According to DFT (r2SCAN), the Mg(Hf)-C(O) complex in monoclinic hafnia (q = 0, 3-coordinate O site, point group C1) has a C-O bond distance at the defect site of 1.329 Å and a net spin magnetic moment of 2 Bohr magnetons.